Computed values

According to r²SCAN+SOC, the (10-10) surface of RuB (ruthenium boride) (space group P63/mmc, #194) (7.4 Å film) has a density of states within about 0.2 eV of the Fermi level of 0.448 states/eV per atom.
According to HISS+SOC, a Ge dopant on an Al site (GeAl) in YAlC (yttrium aluminum carbide) (space group Cmcm, #63) (1 in 12) has a density of states within about 0.4 eV of the Fermi level of 0.136 states/eV per atom.